tetragonal TlAgNaPO4 in I-4, no. 82, on the lattice of KNaTlPO4 by r2SCAN+D3(BJ) → theoretical energy band gap 2.72 eV
orthorhombic PtLuCd2 in Cmcm, no. 63, on the lattice of Cd2LaPt by optB88-vdW → theoretical energy band gap 0.00 eV
tetragonal Cd4HfSc3 in P4/mmm, no. 123 by vdW-DF → theoretical energy band gap 0.00 eV
monoclinic In8Al2P8BiSb in Pm, no. 6, +1% biaxial strain in the (010) plane by HSE06 → theoretical energy band gap 0.42 eV